DFT results

1. AlInB2Sb4 [P-4m2], 2 + 2 superlattice: PBE+D3(BJ) DOS within ~0.4 eV of E_F 0.123 states/eV per atom
2. hcp Pd [P63/mmc]: DFT-PBE DOS within ~0.4 eV of E_F 1.792 states/eV per atom
3. TiZrN [Pmn21]: DFT-PBEsol DOS within ~0.4 eV of E_F 0.546 states/eV per atom
4. WMoHf2N4 [P-6m2], 2/2 superlattice: DFT-PBE DOS within ~0.4 eV of E_F 0.447 states/eV per atom
5. Ag2Cu4SnAu [P3m1], 1 + 1 superlattice: LAK DOS within ~0.4 eV of E_F 0.294 states/eV per atom
6. CuLiSb [P63mc]: rSCAN DOS within ~0.4 eV of E_F 0.444 states/eV per atom
7. Zr2CN [P-6m2]: DFT-PBE DOS within ~0.4 eV of E_F 0.263 states/eV per atom
8. ReW3 [P2/m]: DFT-r2SCAN DOS within ~0.4 eV of E_F 0.627 states/eV per atom
9. Ag2La [P6/mmm]: DFT-r2SCAN DOS within ~0.4 eV of E_F 0.748 states/eV per atom, G_VRH 16.34 GPa, modulus of elasticity (Hill average) 44.83 GPa, C11 105.0 GPa, C12 76.33 GPa, C13 45.66 GPa
10. Nb2ZrHfN4 [Pmm2], 1/1 superlattice: DFT-PBE DOS within ~0.4 eV of E_F 0.374 states/eV per atom
11. BiMg2Li2As [P21/m], 2/2 superlattice: DFT-PBE DOS within ~0.4 eV of E_F 0.130 states/eV per atom
12. PtCu [P4/mmm], 1/1 superlattice: DFT-PBEsol (remark: doubtful) DOS within ~0.4 eV of E_F 0.843 states/eV per atom
13. CsKNa2Au4 [Pmmm], 3 + 3 superlattice: DFT-PBE DOS within ~0.4 eV of E_F 0.140 states/eV per atom
14. Pt [Fm-3m]: DFT-r2SCAN DOS within ~0.4 eV of E_F 1.463 states/eV per atom, ħω_p (directional average) 8.807 eV, product of resistivity and electron mean free path, averaged over directions 3.614 10⁻¹⁶ Ω m²; vs measured: plasma energy = 5.15 eV (fcc, optical)
15. Ni [Fm-3m]: DFT-PBEsol DOS within ~0.4 eV of E_F 1.565 states/eV per atom, spin polarization P close to the Fermi level -69.32 %, highest spin magnetic moment among all atomic sites 0.664 Bohr magnetons; vs measured: ordered moment = 0.6 μB (fcc, for Ni, 0 K, neutron diffraction)
16. SnGaCu6 [P-6m2], 1/1 superlattice: WC DOS within ~0.4 eV of E_F 0.297 states/eV per atom
17. CrFeN2 [P3m1]: DFT-r2SCAN DOS within ~0.4 eV of E_F 0.641 states/eV per atom, spin polarization P close to the Fermi level -17.86 %, highest spin magnetic moment among all atomic sites 2.810 Bohr magnetons
18. InGaAsBi [Pmm2]: DFT-PBE DOS within ~0.4 eV of E_F 0.104 states/eV per atom
19. CuPtCo2 [P2/m]: DFT-r2SCAN DOS within ~0.4 eV of E_F 0.832 states/eV per atom, spin polarization P close to the Fermi level -68.16 %, highest spin magnetic moment among all atomic sites 2.037 Bohr magnetons
20. SnGePAs [Cm]: revPBE+D3(BJ) DOS within ~0.4 eV of E_F 0.267 states/eV per atom
21. Zr2Hf2CN3 [C2/m], 2/2 superlattice: LDA (VWN) DOS within ~0.4 eV of E_F 0.281 states/eV per atom
22. TaSeS [R3m], 2 + 2 superlattice: rev-vdW-DF2 DOS within ~0.4 eV of E_F 0.542 states/eV per atom
23. SnTaBa2O6 [P4/mmm]: DFT (LDA) DOS within ~0.4 eV of E_F 0.152 states/eV per atom
24. SnZrSe2S2 [P2/m], 2/2 superlattice: PBE+D3(BJ) DOS within ~0.4 eV of E_F 0.204 states/eV per atom
25. Nb3Mg [Pm-3n]: DFT-PBE (remark: doubtful: the average over energy may be far from the value at the Fermi level itself, and can even change the other way) DOS within ~0.4 eV of E_F 1.363 states/eV per atom
26. Ni2Pd2Pt2CoFe [Pmmm], 1/1 superlattice: DFT (LDA) DOS within ~0.4 eV of E_F 1.312 states/eV per atom, spin polarization P close to the Fermi level -53.86 %, highest spin magnetic moment among all atomic sites 3.083 Bohr magnetons
27. ordered RhSi0.5Ge0.5 [Pmc21], 1/1 superlattice: SCAN DOS within ~0.4 eV of E_F 0.351 states/eV per atom
28. InCu2Sb [Pmn21]: DFT-r2SCAN DOS within ~0.4 eV of E_F 0.330 states/eV per atom
29. Ta2W2Se7S [Pm], 2 + 2 superlattice: PBE+D3(BJ) DOS within ~0.4 eV of E_F 0.350 states/eV per atom
30. Pd3Pt2 [Immm]: DFT-PBE (remark: doubtful) DOS within ~0.4 eV of E_F 1.596 states/eV per atom
31. ordered CdTe0.5Se0.5 [P4/nmm], 2/2 superlattice: DFT-PBE (remark: doubtful) DOS within ~0.4 eV of E_F 0.283 states/eV per atom
32. CoNi6Mn [Amm2]: DFT (LDA) DOS within ~0.4 eV of E_F 1.490 states/eV per atom, spin polarization P close to the Fermi level -25.88 %, highest spin magnetic moment among all atomic sites 2.770 Bohr magnetons